At the GGA-PBEsol level, RuCo$_3$Si$_4$ (R3, no. 146) (under biaxial strain of -1% in the (0001) plane) shows a density of states N(E) averaged over approximately E$_F$ ± 0.2 eV of 0.571 states/eV per atom, a near-E$_F$ spin polarization of -39.28 % and a largest local spin magnetic moment μ$_{spin}$ of 0.274 Bohr magnetons.
At the GGA-PBEsol level, ordered In$_{0.5}$Ga$_{0.25}$Al$_{0.25}$As (Pmm2, no. 25) (under biaxial strain of -0.8% in the (100) plane) shows an a-axis lattice constant of 4.180 Å, a b-axis length of 8.246 Å, a c lattice constant of 5.830 Å, a mass density of 5.173 g/cc, a ⟨d$_{NN}$⟩ of 2.503 Å and a minimum first-shell distance around In of 2.598 Å.
According to PET-OMAD-S (machine-learned potential), CdZnS2 (P3m1) (+3% uniaxial strain along [11-20], other dimensions held) has a strain energy of 5.590 meV/atom and a longitudinal stress in uniaxial tension (+) or compression (−) of 2.677 GPa.
At the r²SCAN level, CdZn$_2$O$_3$ (Cm, no. 8) (shear strain of +0.75% between the [100] and [010] directions) shows a calculated min. direct gap of 0.661 eV.
At the GGA-PBE level, ordered Zr$_{0.25}$Ti$_{0.75}$GeSi (C2, no. 5) (uniaxially strained by +1% along [001]) shows a density of states N(E) averaged over approximately E$_F$ ± 0.4 eV of 0.380 states/eV per atom, a strain energy of 1.478 meV/atom and a longitudinal stress in uniaxial tension (+) or compression (−) of 2.778 GPa.
According to GGA-PBE, γ-TiCu (at a pressure of 8 GPa) has a frequency of the lowest Γ-point optical mode (negative values denote imaginary frequencies) of 190.0 1/cm.
At the PBE+D3(BJ) level, In3 S1 Se1 Te1 (Cm) (+2% biaxial strain in (100), no Poisson relaxation) shows a ⟨d$_{NN}$⟩ of 2.656 Å, a minimum first-shell distance around S of 2.549 Å and a distance from S to its farthest first-shell neighbor of 2.602 Å.
According to WC, LaCu$_2$Ge$_2$ (I4/mmm, no. 139) has a density of states N(E) averaged over approximately E$_F$ ± 0.2 eV of 0.282 states/eV per atom.